DFT results

| crystal | space group | functional | result |
|---|---|---|---|
| In$_{4}$Ga$_{4}$Sn | #139 | r2SCAN meta-GGA | mean Bader basin volume (In) 23.8 Å³; mean Bader basin volume (Ga) 20.8 Å³; mean Bader basin volume (Sn) 27.1 Å³ |
| C$_{10}$H$_{12}$S$_{4}$ | #2 | r²SCAN+rVV10 | nearest neighbours (C–H) 1.09 Å; nearest neighbours (C–C) 1.34 Å; nearest neighbours (C–S) 1.75 Å |
| RbLiOsCl6 | P312 | r²SCAN+rVV10 shifted to the HSE06 gap | refractive index at 589 nm (across c) 1.67; refractive index at 589 nm (along c) 1.86 |
| TiCoRhGe | #216 | r2SCAN meta-GGA | log moment slope with log volume 0.24; hydrostatic bulk modulus 199 GPa |